chalcopyrite-type CuPN2, (001)-plane biaxial strain: -1.2% | r2SCAN | calculated E_gap: 2.21 eV